crystal  symmetry  system  theory  remark  result  experimental value
SnTiHf$_2$Pb$_4$O$_{12}$  I4mm, no. 107  -  r²SCAN  -  hole eff. mass (directional harmonic avg.) 0.622 m_0; mixing energy relative to Pb$_2$HfTiO$_6$ and Pb$_2$HfSnO$_6$ in the P4mm structure 0.628 meV/atom  -
NbZrO$_4$  P$\bar{4}$m2, no. 115  neutral oxygen-site vacancy (V$_{\mathrm{O}}$) (4-fold site), 24-atom cell, from the pure elements  MACE-MPA-0 (machine-learned potential)  -  formation enthalpy 4.78 eV  -
B$_4$Sb$_3$P  P$\bar{4}$3m, no. 215  -  PBEsol  -  max. Γ phonon freq. (computed cell) 666.4 cm-1; mixing energy relative to BP and BSb in the F$\bar{4}$3m structure 87.97 meV/atom  -
PtCoSi$_2$  Pmc2$_1$, no. 26  gold-on-platinum substitution (Au$_{\mathrm{Pt}}$), 25% Au  MS2  -  DOS near E$_F$ (about ±0.4 eV) 0.237 states/eV per atom  -
Mg2Cd4ZnHgTe8  Imm2  -  PBE+D3(BJ)  doubtful: it includes the strain energy of another functional's geometry  mixing energy relative to MgCd$_2$ZnTe$_4$ and MgCd$_2$HgTe$_4$ in the Amm2 structure 0.275 meV/atom  -
SiGeCO$_2$  C222$_1$, no. 20  -  optB88-vdW  doubtful: it includes the strain energy of another functional's geometry  E$_f$ -1.14 eV per atom  -
Al$_2$Ga$_3$InAs$_2$Sb$_4$  Cm, no. 8  -  PBE  -  mean interatomic distance between gallium and its 4 nearest neighbouring atoms 2.630 Å; mean interatomic distance between indium and its 4 nearest neighbouring atoms 2.750 Å  -
Ti₂MoWGe₄Si₄  #5  -  r²SCAN  -  cell volume per atom 14.6 A^3/atom  -
In$_2$AgLiTe$_4$  I$\bar{4}$, no. 82  sodium-on-lithium substitution (Na$_{\mathrm{Li}}$), 1 in 4  PBE+D3  doubtful: it includes the strain energy of another functional's geometry  substitution energy 0.36 eV  -
GaP  -  (1 1 0) surface, 5.8 Å film  HSE06@PBE  -  valence band maximum below the vacuum level 5.85 eV  ionisation energy 5.98 eV (single crystal, (110) face, 1x1 surface)
BeHgCdTe$_3$  P3m1, no. 156  (11$\bar{2}$0) surface, 4.5 Å film  HSE06@PBE  -  calculated lowest direct band-gap energy E$_{dir}$ 2.597 eV  -
CuO  P4$_2$/mmc, no. 131  (1 0 1) surface, 7.7 Å film  PBE+D3  -  E$_{vac}$ − E$_F$ 5.39 eV  CuO (tenorite, C2/c): work function 5.3 eV